Simulation summary

a shorted FeCAP made of (001)-oriented Pca21 Hf0.5Zr0.5O2 and W(110) electrodes (8 cation planes thick, ordered alloy, bcc W strained to fit the film, abrupt single-domain model, polarization counted from cubic fluorite, with Mo in place of all the outermost cations and 1 O added for each outermost cation at its top interface) was studied in TASK on r2SCAN+rVV10 geometries (remark: not checked against measurements; sensitive to spin; such voltages were far off in lab checks, mostly with the wrong sign), where its built-in voltage Vbi (top minus bottom electron barrier, D = 0) equals 0.47 V.

an MFM capacitor at 0 V (ferroelectric: Pca21 Hf0.5Zr0.5O2 (111), both electrodes: Pt (111)) (6 cation planes thick, ordered alloy, fcc Pt strained to fit the film, abrupt single-domain model, polarization counted from cubic fluorite, with Ta in place of all the outermost cations and 1/2 O added for each outermost cation at its top interface) was studied in LDA on r2SCAN+rVV10 geometries (remark: not checked against measurements; an electrode reconstructed; such voltages were far off in lab checks, mostly with the wrong sign), where its built-in voltage Vbi (top minus bottom electron barrier, D = 0) equals -0.31 V.

the TiN/Al0.67Sc0.33N/TiN stack in short circuit ((0001)-oriented wurtzite film, Ti-terminated (111) electrodes) (8 cation planes thick, ordered alloy with zigzag chains of the rarer cation, rock-salt TiN strained to fit the film, abrupt single-domain model, with Mo in place of the metal of the electrode's first plane at its top interface) was studied in PBEsol on r2SCAN+rVV10 geometries (remark: not checked against measurements; the electrode is strained by up to 5.6%; an electrode reconstructed; such voltages were far off in lab checks, mostly with the wrong sign), where its built-in voltage Vbi (top minus bottom electron barrier, D = 0) equals 0.07 V.

a shorted capacitor of polar (Pca21) Hf0.5Zr0.5O2 (111) between Ru(0001) electrodes (6 cation planes thick, ordered alloy, hcp Ru strained to fit the film, abrupt single-domain model, polarization counted from cubic fluorite, with Pt in place of the metal of the electrode's first plane at its top interface) was studied in LDA on r2SCAN+rVV10 geometries (remark: not checked against measurements; such voltages were far off in lab checks, mostly with the wrong sign), where its built-in voltage Vbi (top minus bottom electron barrier, D = 0) equals 0.26 V.